Computed values

Compound & Space group & Case & Theory & Remark & E_form [eV] \\
\hline
monoclinic BaZnIn & #12 & V_{Ba} (q = 0), pure-element reservoirs, 24-atom supercell & DFT-PBEsol & - & 2.0 \\
orthorhombic RuPt4NiGe4 & #38 & V_{Pt} (q = 0) (site 2 of 2), pure-element reservoirs, 30-atom supercell & vdW-DF2 & doubtful: it includes the strain energy of another functional's geometry & -0.5 \\
monoclinic Hf3Ta2S2Se8 & #8 & V_{Ta} (q = 0) (next to 1 S and 5 Se), pure-element reservoirs, 30-atom supercell & r2SCAN+rVV10 & doubtful: it includes the strain energy of another functional's geometry & 3.5 \\
rhombohedral Ru2CoNi2Al3 & #160 & Co_{Ru} (q = 0) (8-fold site), pure-element reservoirs, 32-atom supercell & MACE-MPA-0 (machine-learned potential) & - & 0.0 \\
La2Ni4GeSi3 & P-4m2 & neutral Si vacancy (5-fold site), 30-atom cell, from the pure elements & DFT-PBEsol & - & 3.1 \\
tetragonal NbPd4 & #87 & V_{Nb} (q = 0), niobium-rich, 40 atoms/cell & MACE-MPA-0 (machine-learned potential) & - & 3.0 \\
tetragonal NiHfP2 & #129 & P_{i} (q = 0), pure-element reservoirs, 32-atom supercell & rVV10 & doubtful: it includes the strain energy of another functional's geometry & 4.9 \\
Hf2TiCu4Si4 & C2/m & neutral Cu vacancy, 33-atom cell, from the pure elements & r2SCAN+rVV10 & doubtful: it includes the strain energy of another functional's geometry & 0.7 \\
monoclinic Cs2BaThS4 & #10 & V_{Ba} (q = 0), pure-element reservoirs, 32-atom supercell & hybrid DFT (HSE06) & doubtful: it includes the strain energy of another functional's geometry & 8.3 \\
rhombohedral Mg3InAlO6 & #160 & Mg_{i} (q = 0), pure-element reservoirs, 33-atom supercell & DFT-PBEsol & - & 1.8 \\
tetragonal HfTiInAl & #99 & V_{Al} (q = 0), pure-element reservoirs, 32-atom supercell & hybrid DFT (HSE06) & doubtful: it includes the strain energy of another functional's geometry & 3.4 \\
rhombohedral Ba2PdCuAl6 & #166 & V_{Al} (q = 0), pure-element reservoirs, 40-atom supercell & DFT (r2SCAN) & - & 1.1 \\